BaNi2As2 (C2/m, monoclinic), biaxial ε∥ = +2%, (001) plane; CHGNet 0.3.0 (machine-learned potential); strain energy Es 1.521 meV/atom; mean biaxial stress (tension positive) 0.858 GPa
silica (SiO2) (Ima2, orthorhombic), biaxial ε∥ = +1.6%, (001) plane; PBEsol; strain energy Es 2.539 meV/atom; mean biaxial stress (tension positive) 1.842 GPa
GeSi2N4 (P21/m, monoclinic), ε_biax = +3% in the (001) plane, all other strains zero; PET-OMat-S (machine-learned potential); strain energy Es 29.60 meV/atom; mean biaxial stress (tension positive) 13.14 GPa
RuCuAl (F-43m, cubic), biaxial ε∥ = -3%, (111) plane; vdW-DF2; strain energy Es 6.187 meV/atom; mean biaxial stress (tension positive) -1.967 GPa